{"compound": "Ge3Si", "space_group": "R-3m", "system": "neutral Ge-on-Si antisite, cell size N_atoms = 32", "method": "HSE06@PBE", "calculated widest DOS gap near the Fermi level EF [eV]": 0.730, "calculated energy separation between the highest filled and lowest empty states [eV]": 0.730}
{"compound": "Bi4Sb2Te9", "space_group": "C2/m", "system": "two-dimensional crystal, 1L", "method": "rVV10", "ionization energy [eV]": 5.36}
{"compound": "LiFeP", "space_group": "P4/nmm", "system": "Cu substituting for Fe, 1 in 8", "method": "DFT-LDA", "mean density of states in a window of roughly ±0.4 eV centred on EF [states/eV per atom]": 0.399}
{"compound": "titanium dioxide(10-11)", "space_group": "P3121", "system": "3.9 Å thick", "method": "HSE06 hybrid DFT", "ionization energy [eV]": 8.51, "experimental value": "TiO2 (anatase, I41/amd): ionisation energy = 7.3 eV (valence band maximum relative to vacuum)"}